{"formula": "CaHf2Ir2", "sg": "I4/mmm, no. 139", "xc": "optB86b-vdW", "remark": "doubtful: it includes the strain energy of another functional's geometry", "formation energy [eV per atom]": -0.77}